Computed values

CdMgSe (Cd fraction 0.3125)/HgZnSe (Hg fraction 0.375) interface, (001) orientation, at the in-plane lattice constant of InP by HSE06 + SOC => conduction-band offset (second layer minus the first layer) -0.871 eV, valence-band offset (first layer minus the second layer) -0.729 eV, computed energy gap of the first layer 2.694 eV, computed energy gap of the second layer 1.094 eV
Co (111) (Fm-3m)/Sb2Te (0001) (P-3m1) by r2SCAN+rVV10 => interfacial work of separation 1.62 J/m², shortest interatomic distance across the interface 2.63 angstrom, work function of the film minus that of the substrate 0.82 eV
F-43m SiGe(110) on P-4m2 AlGaAs2(100) [zincblende (110)], fit 3 by r2SCAN+rVV10 with dielectric-dependent hybrid r2SCAN band edges (remark: this method missed its lab check) => valence-band offset (film minus the substrate) 0.60 eV, conduction-band offset (film minus the substrate) -0.24 eV
AlInP2 (100) (P-4m2) [zincblende (110)]/Rb2PbCl6 (110) (Fm-3m) by r2SCAN+rVV10 => interfacial work of separation 1.35 J/m², shortest interatomic distance across the interface 2.10 angstrom, interface dipole barrier -0.47 eV
a-BeGeO3–GaN interface by r2SCAN with hybrid band edges (remark: a learned potential made the glass; this method failed a lab check: barrier for electrons) => conduction band offset (CBO, the insulator minus the semiconductor) 1.847 eV
Fm-3m YP(100) on Pc Ag2ZnSiS4(010) by r2SCAN+rVV10 with HSE06 band edges (remark: this method failed a lab check: a barrier's change between two metals on one substrate) => Ec − EF at the interface 1.40 eV, EF − Ev at the interface 1.58 eV
Rh (110) (Fm-3m)/SnSe2 (0001) (P-3m1) by r2SCAN+rVV10 (remark: this method failed a lab check: work of separation) => interfacial work of separation 2.54 J/m²
Ir3Sc in contact with a-HfO2 by r2SCAN (remark: a learned potential made the glass) => vacuum WF of the gate electrode with the dielectric removed 3.279 eV, work of adhesion Wad for rigid separation 3.608 J/m²
ScAl3 (100) (Pm-3m)/Mg3Sb2 (10-11) (P-3m1) by r2SCAN+rVV10 => shortest interatomic distance across the interface 2.66 angstrom, interface dipole barrier 0.69 eV
MoP2 (010) (Cmc21)/ZrGeO4 (001) (I41/a) by r2SCAN+rVV10 (remark: this method failed a lab check: work of separation) => interfacial work of separation 0.34 J/m²
Si (100) (Fd-3m)/Gd3NbO7 (010) (Cmcm) interface by r2SCAN+rVV10 with HSE06 band edges (remark: 4f levels left out) => valence-band offset (film minus the substrate) 2.96 eV, conduction-band offset (film minus the substrate) -0.18 eV
YNi3 on top of AlP (001) by r2SCAN => specific interface energy γi 0.16 J/m²
Re on top of ZnTe (001) by r2SCAN => specific interface energy γi 1.81 J/m²
NiAl (110) (Pm-3m) on Sb2AsS2 (20-1) (C2/m) by r2SCAN+rVV10 with HSE06 band edges (remark: this method failed a lab check: a barrier's change between two metals on one substrate) => Ec − EF at the interface 0.52 eV, EF − Ev at the interface 0.09 eV
LaMg (110) (Pm-3m)/LuVO4 (100) (I41/amd) by r2SCAN+rVV10 (remark: this method failed a lab check: work of separation) => interfacial work of separation 1.60 J/m²
AlGa3N4 (010) (Cm) [wurtzite (11-20)]/LaAlO3 (100) (Pm-3m) interface by r2SCAN+rVV10 with HSE06 band edges => valence-band offset (film minus the substrate) 1.49 eV, conduction-band offset (film minus the substrate) 0.35 eV
Al2SiO5 (101) covered by Pd (001) by r2SCAN+rVV10 with HSE06 band edges => Ec − EF at the interface 3.55 eV
Fm-3m LaH2(110) on P63mc ZnO(11-20) by r2SCAN+rVV10 => shortest interatomic distance across the interface 1.71 angstrom, interface dipole barrier -2.44 eV
ZrRh3 (100) (Pm-3m)/InN (10-10) (P63mc) by r2SCAN+rVV10 (remark: this method failed a lab check: work of separation) => interfacial work of separation 2.91 J/m²
PaIr3 (110) (Pm-3m)/NiAl (110) (Pm-3m) by r2SCAN+rVV10 => interfacial work of separation 4.59 J/m², shortest interatomic distance across the interface 2.55 angstrom, work function of the film minus that of the substrate -0.36 eV
Si2N2O (110) covered by Ir (001) by r2SCAN+rVV10 (remark: this method failed its lab check) => interfacial work of separation 2.44 J/m², effective work of adhesion min(W_sep, 2γ_metal) 2.44 J/m², Young's contact angle 108 °
NiAl (110) (Pm-3m)/Cu2CdSnTe4 (001) (I-42m) by r2SCAN+rVV10 (remark: this method failed a lab check: work of separation) => interfacial work of separation 1.26 J/m²
GaAs/AlGaAs (Al fraction 0.4375) interface, (001) orientation, at the in-plane lattice constant of In0.125Al0.875As by HSE06 + SOC => conduction-band offset (second layer minus the first layer) 0.362 eV, valence-band offset (first layer minus the second layer) 0.264 eV, computed energy gap of the first layer 1.138 eV, computed energy gap of the second layer 1.764 eV
amorphous P0.7Si0.3O2.35 on 4H-SiC by dielectric-dependent PBE0 (remark: a learned potential made the glass) => computed Eg (insulator) 9.708 eV
Si/SiGe (Ge fraction 0.28125) interface, (001) orientation, at the in-plane lattice constant of Si by HSE06 + SOC => conduction-band offset (second layer minus the first layer) 0.089 eV, valence-band offset (first layer minus the second layer) -0.297 eV, computed energy gap of the first layer 1.123 eV, computed energy gap of the second layer 0.915 eV
ZrOS (100) (P213)/Ba2ZnO3 (001) (C2/c) by r2SCAN+rVV10 => interfacial work of separation 2.07 J/m², shortest interatomic distance across the interface 1.94 angstrom, interface dipole barrier 1.45 eV
ZrO2 (101) (P42/nmc)/HfS2 (0001) (P-3m1) by r2SCAN+rVV10 => interfacial work of separation 0.43 J/m², shortest interatomic distance across the interface 3.13 angstrom, interface dipole barrier 0.67 eV
BaAl2Te4 (100) (P4/nbm)/MgAl2C2 (10-11) (P-3m1) by r2SCAN+rVV10 => interfacial work of separation 0.32 J/m², shortest interatomic distance across the interface 2.81 angstrom, interface dipole barrier -0.09 eV
YOF (0001) (R-3m)/single-layer MoS2 by r2SCAN+rVV10 (remark: an idealized interface; this method failed its lab check) => relaxed-ion inverse interface capacitance 10.6 m²/F, EOT increase with ions allowed to relax 3.7 angstrom
Al2TiO5 (010) (Cmcm)/GaSb (110) (F-43m) interface by r2SCAN+rVV10 with HSE06 band edges => valence-band offset (film minus the substrate) -4.13 eV, conduction-band offset (film minus the substrate) -0.02 eV
NdZn (110) (Pm-3m)/AgScSe2 (10-12) (P-3m1) by r2SCAN+rVV10 => shortest interatomic distance across the interface 2.60 angstrom, interface dipole barrier -0.80 eV
a-Sr0.6Zr0.4O1.02N0.25–GaN interface by r2SCAN with hybrid band edges (remark: a learned potential made the glass) => valence band offset (VBO, barrier for holes from the semiconductor into the insulator) -0.441 eV